Within PET-OMAD-S (machine-learned potential), monoclinic HfPtS2Te4Zr (space group Cm, monoclinic) (remark: doubtful: it includes the strain energy of another functional's geometry) is found to have an enthalpy of mixing ΔH_mix from the Cm end members HfZrPtS6 and HfZrPtTe6 of 77.54 meV/atom.